Simulation summary

* Al8Mo3 [C2/m], interstitial Al, cell with β = 101°: PBEsol + dilute-defect thermodynamics (remark: not checked against measurements; a host atom left its site as it relaxed; may not be converged with the cell's size) effective formation energy at low temperature (stoichiometric crystal) 3.70 eV